Calculated properties

With finite-field PBEsol, we obtain for those unreacted N-H bonds that were held in place (4 per cell) around the step N-H* + HfCl4 → N-HfCl3* + HCl on AlN(10-10), with one NH2 on each top Al and one H on each top N (0.9 nm² cell) (remark: not checked against measurements; the product may have lower forms; each bond is taken as a local mode) a summed infrared intensity of their stretches (after the step, field normal to the surface) of 88 km/mol.
Calculations on those unreacted N-H bonds that were held in place (8 per cell) around the step O-H* + SiMe3(NMe2) → O-SiMe3* + HNMe2 on β-Si₃N₄(0001) with OH and NH coverages of 6.0 and 6.0 nm⁻² (1.5 nm² per periodic cell) with finite-field PBEsol (remark: not checked against measurements; the product may have lower forms; each bond is taken as a local mode) yield a summed infrared intensity of their stretches (after the step, field normal to the surface) of 105 km/mol.
Calculations on those unreacted Si-H bonds that were held in place (2 per cell) around the step O-H* + MoO2Cl2 → O-MoO2Cl* + HCl on (2×1)-reconstructed Si(100) surface with each dimer capped by one OH and one H and all OH on the same side of the row (1.2 nm² per periodic cell) with finite-field PBEsol (remark: not checked against measurements; the product may have lower forms; each bond is taken as a local mode) yield a summed infrared intensity of their stretches (after the step, field normal to the surface) of 16 km/mol.
With finite-field PBEsol, we obtain for those unreacted O-H bonds that were held in place (4 per cell) around the step O-HfI3* + NH3 → O-HfI2(NH2)* + HI (earlier: HfI4 binds at O-H and loses I as HI) on α-cristobalite SiO₂(101) surface with 4.9 single silanol groups per nm² (1.6 nm² per periodic cell) (remark: not checked against measurements; another conformer than in r2SCAN+rVV10; the product may have lower forms; each bond is taken as a local mode) a summed infrared intensity of their stretches (after the step, field normal to the surface) of 155 km/mol.
Calculations on those unreacted C-H bonds that were held in place (36 per cell) around the step SiH2(g) + H* → SiH3* (at a surface Si atom at a step's edge; with very narrow terraces) on H-capped, bilayer-stepped (000-1) surface of the 4H polytype of SiC (2.6 nm² per periodic cell) with finite-field PBEsol (remark: not checked against measurements; each bond is taken as a local mode) yield a summed infrared intensity of their stretches (before the step, field normal to the surface) of 28 km/mol.
Calculations on those unreacted O-H bonds that were held in place (3 per cell) around the step O-H* + SiMe3(NMe2) → O-SiMe3* + HNMe2 on TiN(111) with the next N layer sites fully taken by O and one third of the O capped with H (0.9 nm² per periodic cell) with finite-field PBEsol (remark: not checked against measurements; an idealized termination; each bond is taken as a local mode) yield a summed infrared intensity of their stretches (before the step, field normal to the surface) of 126 km/mol.
With finite-field PBEsol, we obtain for those unreacted O-H bonds that were held in place (3 per cell) around the step O-H* + O-Hf(OH)3* → (O)2Hf(OH)2* + H2O (earlier: HfCl4 binds at O-H and loses Cl as HCl, then H2O replaces the grafted group's Cl with OH, releasing HCl (three times)) on hydroxylated m-HfO₂(-111) with 2.3 terminal and 2.3 bridging OH groups per nm² (1.3 nm² per periodic cell) (remark: not checked against measurements; the product may have lower forms; each bond is taken as a local mode) a summed infrared intensity of their stretches (after the step, field normal to the surface) of 47 km/mol.